crystal & space group & system & theory & remark & result \\
\hline
Cl-adsorbed Ag(111) (θ = 3.5 Cl/nm², initially adsorbate-free surface) & - & reaction Cl(g) → Cl(surface), 0.86 nm² surface cell & rev-vdW-DF2//r²SCAN+rVV10 & r2SCAN+rVV10 missed its lab check & average reaction energy from zero to this coverage -3.09 eV \\
β-Si$_3$N$_4$ & - & chromium atom occupying a silicon lattice site, charge -1, spin 3/2, about Cs symmetry, nucleus: Si with 4 N at 1.68 to 1.76 Å, 3.0 Å from the atom with the most spin, mean of 2 alike & hybrid DFT (HSE06) & - & N↑ − N↓ in the atom's Voronoi cell 0.007 electrons; site-projected net spin of s character (PAW sphere) 0.001 electrons; net p-electron spin within the atom's projector augmented-wave sphere 0.002 electrons; integrated d spin density inside the atomic PAW sphere 0.002 electrons \\
MgAg2Cd & Fm-3m & - & r²SCAN + Boltzmann transport with electron-phonon scattering & this method missed its lab check & electron-phonon resistivity ρ$_e$-ph at T = 295 K 4.40 micro-ohm cm; electron mean free path λ at 295 K, from the ρλ product and the phonon-limited resistivity 21.3 nm \\
amorphous In-Zn-O with In:Zn = 1:1 & - & O atom (bonded to 3 In and 1 Zn; to 1 In and 3 Zn without the defect; 1.48 Å from the defect) at interstitial H (charge -1; as a hydroxyl; nearest metals Zn at 2.0 Å, In at 2.4 Å, In at 2.7 Å, In at 2.7 Å and In at 3.0 Å) & HSE06 on r²SCAN geometries & such values missed their lab check; a learned potential made the glass; metals trap two of the electrons, and in HSE06 such forms are almost never as stable as charge +1 & ¹⁷O NMR quadrupolar coupling parameter C_Q 3.45 MHz \\
o-HfO$_2$ & Pca2$_1$, No. 29 & oxygen–silicon complex (O$_{\mathrm{i}}$–Si$_{\mathrm{Hf}}$), ground-state configuration in each charge state & hybrid DFT (HSE06) & not checked against measurements & formation enthalpy change ΔH$_f$ of the defect (q = -2, E$_F$ = E$_{VBM}$) at -1.5% hydrostatic volumetric strain 155 meV; formation enthalpy change ΔH$_f$ of the defect (q = -2, E$_F$ = E$_{VBM}$) at +1.5% hydrostatic volumetric strain -181 meV; change in defect formation energy at -2% biaxial strain in the (001) plane for charge state -2, with the Fermi level at the VBM -181 meV; change in defect formation energy at +2% biaxial strain in the (001) plane for charge state -2, with the Fermi level at the VBM -189 meV; formation energy relative to the unstrained crystal at -1% strain under [100] uniaxial stress, charge -2, Fermi energy at the valence band edge -7 meV; formation energy relative to the unstrained crystal at +1% strain under [100] uniaxial stress, charge -2, Fermi energy at the valence band edge -29 meV \\
the aqueous half-reaction [Au(OH)(H2O)3]²⁺ + 2 e⁻ ⇌ [Au(OH)(H2O)] + 2 H2O & - & - & r²SCAN-D4/SMD//B3LYP-D4 with 12 explicit outer waters & the method's mean absolute error on like measurements is 0.30 V & standard reduction potential vs. SHE 1.03 V \\
gas-phase dissociation tBuCOOH⁺ → CH3C(CH2)(CH3)C(O)OH + H⁺ & - & parent molecule: pivalic acid & ωB97M-V//ωB97X-D3(BJ) & not checked against measurements & E$_{diss}$ at 0 K 7.95 eV \\
(100) surface of HfF$_4$ with one extra HfF$_4$ unit & - & reaction Hf* + 4 F* + Sn(acac)2(g) → HfF3(acac)(g) + SnF(acac)(g) at the added Hf atom (originally bonded to 6 F), 1.52 nm² surface cell & rev-vdW-DF2//r²SCAN+rVV10 & r2SCAN+rVV10 missed its lab check on which materials etch & overall reaction energy per atom removed 0.95 eV \\
free-standing (-101) slab of monoclinic (P21/c) Hf$_{0.5}$Zr$_{0.5}$O$_2$ with 5 cation layers & - & layered order with Hf and Zr each on every other plane, no surface passivation & r²SCAN+rVV10 & not checked against measurements & E$_{surf}$ (mean of both faces) 1.8 J m-2; E − E(bulk monoclinic P21/c) 768.4 meV per cation; unsigned vacuum potential jump ΔV$_{vac}$ between opposite faces 0.05 eV \\
cubic Sc$_2$O$_3$ & Ia-3, No. 206 & chromium atom occupying a scandium lattice site, lattice site of multiplicity 8 and Wyckoff letter a, bonded to 6 O, bond lengths averaging 2.12 Å & G0W0 from r²SCAN + r²SCAN relaxation energies & less sure for a partly filled d or f shell; the carriers may be the host's own; a charge may not be stable; the host's gap may be too narrow; a doubtful quasiparticle; not converged with the cell's size; not checked against measurements & (2+/3+) charge transition level above the VBM 0.56 eV \\
amorphous Ga-Zn-O with Ga:Zn = 5:1 & - & O atom (of a hydroxyl; neighbours Ga at 1.89 Å (which has 5 O), Ga at 1.90 Å (5 O); H at 1.004 Å; 1.0 Å from the defect) at interstitial H (charge +1; as a hydroxyl; nearest metals Zn at 2.4 Å, Ga at 2.6 Å, Ga at 2.6 Å, Zn at 2.8 Å and Zn at 2.8 Å) & LAK ΔSCF on r²SCAN geometries & a learned potential made the glass; without the cell's charged background, about 0.2 eV higher per unit of positive charge & XPS chemical shift ΔE$_b$ of the O 1s level relative to its mean in the defect-free film 0.86 eV \\
gas-phase dissociative electron attachment e⁻ + GeCl3(Me-amd) → GeCl2(Me-amd)⁻ (rearranged) + Cl & - & Me-amd: N,N'-dimethylacetamidinato & B2GP-PLYP-D3(BJ)//ωB97X-D3(BJ) & not checked against measurements & thermodynamic threshold (T = 0 K) 0.78 eV \\
an isolated pair of neutral Ni and Zr atoms & - & lowest electronic state found, relative to the separate atoms & scalar-relativistic MP2 & not checked against measurements; far from CCSD(T), as second order isn't enough & interaction energy at a separation of 1.3 Å 17.92 eV; interaction energy at a separation of 1.4 Å 8.089 eV; interaction energy at a separation of 1.5 Å 2.057 eV; interaction energy at a separation of 1.6 Å -1.759 eV; interaction energy at a separation of 1.8 Å -5.308 eV \\
monoclinic ZrO2 & P21/c & Ba on Zr's site & DD-RSH-CAM & - & full width at half maximum of the emission band at 300 K for electron capture at charge -1 0.82 eV \\
the fcc Ir(111) / D023 Al3Zr(114) junction & - & listed from the bottom up, matched at 28:3 surface cells, strained by up to 1.4%, each crystal's close-packed rows turned from the last one's by 13° & DFT-PBEsol & the same calculation in r2SCAN missed its lab check; an idealized interface & Ir/Al$_3$Zr work of adhesion, Ir lower and Al$_3$Zr upper 4.33 J m-2 \\
reaction between AlCl2 and Co(tmeda)Cl2 giving AlCl3 and Co(tmeda)Cl on the Al/Co-terminated (110) facet of CoAl (all species adsorbed) & - & tmeda: tetramethylethylenediamine & rev-vdW-DF2 & this method missed its lab check; a lower minimum lies just before the saddle; only an estimate, as no saddle converged; the top lies below the separated reactants or products & energy barrier measured from the isolated adsorbed reactants -0.13 eV \\
amorphous InGaZnO4 of low density (5.53 g/cm³) & - & O atom (neighbours Ga at 1.85 Å (which has 4 O), Zn at 1.96 Å (4 O), In at 2.18 Å (5 O), Ga at 2.34 Å (4 O); 2.41 Å from the defect) at an O vacancy holding one H (charge +1; as H on metal; the missing O was bonded to 1 In, 1 Ga and 2 Zn; nearest metals Ga at 1.9 Å, Zn at 2.0 Å, In at 2.3 Å, Zn at 2.6 Å and Ga at 3.5 Å) & HSE06 ΔSCF on r²SCAN geometries & not checked against measurements; a learned potential made the glass; without the cell's charged background, about 0.2 eV higher per unit of positive charge & XPS chemical shift ΔE$_b$ of the O 1s level relative to its mean in the defect-free film 0.10 eV \\
interstitial O in amorphous In-Ga oxide (In:Ga = 2:1) & - & at a site where it rests at charge 0 as a peroxide ion, with O bonded to Ga at 1.98 Å, In at 2.26 Å, and O bonded to In at 2.22 Å, In at 2.24 Å & hybrid DFT (HSE06) & a learned potential made the glass; not checked against measurements, and a related check on crystals missed; a single hole may be bound too weakly; one site in one model & (1-/0) charge transition level below the CBM 0.32 eV; (2-/1-) charge transition level below the CBM 1.16 eV; acceptor ionization energy (1-/0) 2.07 eV; (2-/1-) charge transition level above the VBM 1.23 eV \\
S in place of one Mo atom 3.1 Å below the Si-terminated tetragonal MoSi2(112) surface & - & S relaxes off the site & rev-vdW-DF2 & this method missed its lab check on pure metals & substitution energy of S for Mo (S referenced to gas-phase H$_2$S minus H$_2$, Mo to solid Mo) 3.65 eV; segregation energy ΔE$_{seg}$ referenced to a like site 5.0 Å beneath the surface (negative values favour this site) -0.80 eV \\
silanol-terminated SiO$_2$ (α-cristobalite, (101) face) with 4.9 single ≡Si–OH sites per nm² & - & Cl atom (in Cl3H2HfO3Sn; bonded to Hf; accepting an H bond from O; one of 3 alike) of the adsorbed product of the step Sn-O-H* + HfCl4 → Sn-O-HfCl3* + HCl (earlier: SnCl4 binds at O-H and loses Cl as HCl, then H2O replaces the grafted group's Cl with OH, releasing HCl (three times)), 0.61 nm⁻² coverage & r²SCAN+rVV10 & the product may have lower forms & internuclear distance of the chlorine-hafnium bond 2.39 Å; H···A contact length of the accepted hydrogen bond (D = O) 2.40 Å; vertical distance above the highest heavy atom of the adsorbate-free surface 2.1 Å \\
zero-bias MIM junction of FE Hf$_{0.5}$Zr$_{0.5}$O$_2$(001) (Pca2_1) with Mo(110) on both sides & - & 8 cation planes thick, ordered alloy, bcc Mo strained to fit the film, abrupt single-domain model, polarization counted from cubic fluorite, with La in place of all the outermost cations and 1/2 O removed for each outermost cation at its top interface, at the top electrode & r²SCAN+rVV10 & this method missed its lab check; includes any change in the interface's bonding & ΔΦ$_B$ for electrons (P away from electrode − P toward electrode) 0.77 eV; Φ$_n$(P away from electrode) − Φ$_n$(P toward electrode), scaled to a thick film 0.85 eV; effective screening length λ 0.069 Å \\
amorphous indium gallium zinc oxide with an atomic ratio of In:Ga:Zn = 1:1:2 & - & Zn atom (bonded to 4 O; to 5 O without the defect; 2.25 Å from the defect) at an O vacancy (charge 0; the missing O was bonded to 1 In, 1 Ga and 2 Zn; nearest metals In at 1.5 Å, Zn at 2.2 Å, Zn at 2.3 Å, Ga at 2.7 Å and Zn at 3.5 Å) & DFT (r2SCAN) & not checked against measurements; a learned potential made the glass; with the core hole its sign may differ & Zn 1s binding energy shift in the initial-state approximation, relative to the Zn mean in the pristine film 0.14 eV; Zn 1s BE shift (initial state only, same atom, defective minus pristine) -0.07 eV \\
amorphous In-Ga-O with In:Ga = 1:2 & - & O atom (bonded to 1 In and 2 Ga at 1.80 to 2.09 Å), defect-free, melt-quenched sample 1 & LAK on r²SCAN geometries & such values missed their lab check; a learned potential made the glass & ¹⁷O NMR quadrupolar coupling parameter C_Q 5.37 MHz \\
symmetric (102)[010] tilt boundary of a rutile SnO$_2$ bicrystal & - & - & DFT-PBEsol & not checked against measurements & work of separation per unit area 2.33 J m-2 \\